Calculated properties

* CsKBe₂Cl₆ (C2/c): r2SCAN+rVV10 EFG tensor eigenvalue Vzz for Cs -1.23 ×10²¹ V/m², quadrupole asymmetry parameter for cesium 0.57, magnitude of the Cs quadrupole coupling constant 0.102 MHz, maximum cesium nuclear quadrupole resonance (NQR) frequency 0.021 MHz, EFG tensor eigenvalue Vzz for K 0.48 ×10²¹ V/m², quadrupole asymmetry parameter for potassium 0.42
* Ni5PdPt6 (Immm): r2SCAN V/N 13.5 Å^3/atom
* Na₃LiCuTeO₆ (C2): r2SCAN V/N 10.9 Å^3/atom
* IrPt₆Zn (C2/m): r2SCAN second-order elastic constant C46 -0.5 GPa
* RbTl₂TaBr₈ (P2/m): r2SCAN+rVV10 V/N 35.1 Å^3/atom
* Mg₂MnSbO₆ (P1): r2SCAN+U second-order elastic constant C11 311 GPa, second-order elastic constant C12 126 GPa, second-order elastic constant C13 111 GPa, second-order elastic constant C22 274 GPa, second-order elastic constant C23 97.3 GPa, second-order elastic constant C33 285 GPa
* ZrAsSe (P4/nmm): r2SCAN Bader partial charge averaged over Zr sites 1.81 e, Bader partial charge averaged over As sites -0.69 e, Bader partial charge averaged over Se sites -1.12 e
* AgIn2Te4 (I-4): r2SCAN+rVV10 plasma energy ħω_p 2.65 eV, rms Fermi velocity ⟨v_F²⟩^(1/2) 3.88 ×10⁵ m/s, ρ·λ 28.5 ×10⁻¹⁶ Ω m², ωp,min 2.59 eV, Drude plasma energy (maximum over directions) 2.77 eV, figure of merit ρλ along the optimal transport axis 27.1 ×10⁻¹⁶ Ω m²
* BaAu₄Ga₂Al (R3̄m): r2SCAN hyperbolic window width 0.04 eV, average interband ε₂ between 800 and 2500 nm 41
* MnFe₃Te₄ (Cm): HSE06 computed smallest direct gap 1.51 eV, computed band gap including spin-orbit coupling 1.33 eV
* K₂LaYTe₄ (P2/m): r2SCAN band gap Eg neglecting spin-orbit coupling (r2SCAN) 1.75 eV
* CsAgCl2 (Cmcm): r2SCAN+rVV10 second-order elastic constant C11 31.7 GPa, second-order elastic constant C12 22.9 GPa, second-order elastic constant C13 18.8 GPa, second-order elastic constant C22 43.6 GPa, second-order elastic constant C23 16.8 GPa, second-order elastic constant C33 40.1 GPa